First-principles data

Y2Ir3Ge4 (space group Cmce)
functional: r2SCAN
plasma frequency: 3.27 eV
root-mean-square Fermi velocity: 4.49 ×10⁵ m/s
product of electrical resistivity ρ and carrier mean free path λ: 23.3 ×10⁻¹⁶ Ω m²
minimum plasma frequency: 2.94 eV
largest principal plasma frequency: 3.75 eV
ρλ product along the best axis: 18.8 ×10⁻¹⁶ Ω m²

tetragonal PdGaRhO6 (space group P4_2nm, No. 102)
functional: r2SCAN
⟨μ_spin(Rh)⟩ including induced moments: 1.73 Bohr magnetons

orthorhombic ZrCoB4 (space group Pbam, No. 55)
functional: r2SCAN
imaginary part of the interband dielectric function at 0.5 eV: 66
imaginary part of the interband dielectric function at 0.75 eV: 50
imaginary part of the interband dielectric function at 1 eV: 33
imaginary part of the interband dielectric function at 1.25 eV: 25
imaginary part of the interband dielectric function at 1.5 eV: 22
imaginary part of the interband dielectric function at 2 eV: 16

orthorhombic Fr2VS2 (space group Ibam, No. 72)
functional: r2SCAN+rVV10
V/N: 33.3 Å3/atom

monoclinic Y6SnGe2S3 (space group C2/m, No. 12)
functional: r2SCAN
compression modulus: 71 GPa

tetragonal Y4ScTe5 (space group I4/mmm, No. 139)
functional: r2SCAN+rVV10
Vzz at the Sc nucleus: -0.74 ×10²¹ V/m²
Sc quadrupolar asymmetry parameter ηQ: 0.00
modulus of the scandium nuclear quadrupole coupling e²Qq/h: 3.95 MHz
highest ν_NQR(Sc): 0.847 MHz

monoclinic Li2AlRhO4 (space group C2/m, No. 12)
functional: r2SCAN
heat of formation: -2.19 eV atom⁻¹

orthorhombic PdSbO4 (space group Cmmm, No. 65), 121Sb Mössbauer parameters
functional: r2SCAN
isomer shift (IS) at the Sb site relative to InSb: 6.19 mm/s
quadrupolar coupling constant at the Sb nucleus: -5.62 mm/s
Vzz at the Sb nucleus: 12.8 ×10²¹ V/m²
Sb quadrupolar asymmetry parameter ηQ: 0.85

tetragonal Zr4Ru5Al (space group P4/mmm, No. 123)
functional: r2SCAN
distance between the nearest ruthenium and aluminum atoms: 2.70 angstrom
distance between the nearest zirconium and ruthenium atoms: 2.76 angstrom

monoclinic Rb3KU2Se6 (space group C2/m, No. 12)
functional: r2SCAN+rVV10
Vzz at the K nucleus: 1.90 ×10²¹ V/m²
K quadrupolar asymmetry parameter ηQ: 0.75
modulus of the potassium nuclear quadrupole coupling e²Qq/h: 2.76 MHz
highest ν_NQR(K): 1.51 MHz

tetragonal BaPdInSi2 (space group I4mm, No. 107)
functional: r2SCAN
unscreened intraband plasma energy: 4.22 eV
lowest principal unscreened plasma frequency: 4.15 eV
lowest-energy plasmon: 12.25 eV
plasmonic figure of merit −ε′/ε″ at 633 nm: 0.42
solar absorptance of an opaque sample: 38 %
visible light transmission (VLT) through a 10 nm film: 37 %

monoclinic CaCo3O(PO4)3 (space group P2_1/m, No. 11)
functional: r2SCAN+U shifted to the HSE06 gap
n (λ = 589 nm, E at 10° to c): 2.02
refractive index nb at 589 nm: 2.18
RI at 589 nm (vibration direction 20° from a): 2.22